First-principles data

InGaZnO4 in a low-density amorphous state at 5.53 g/cm³, In atom (bonded to 5 O; 3.82 Å from the defect) at an O vacancy (charge +2; the missing O was bonded to 2 In and 2 Ga; nearest metals In at 2.3 Å, Ga at 2.5 Å, In at 2.6 Å, Ga at 3.0 Å and Ga at 3.3 Å) by HSE06 on r²SCAN geometries (remark: such values missed their lab check, which had only other elements; a learned potential made the glass) → ¹¹⁵In quadrupole coupling C_Q (eQV_zz/h) -263 MHz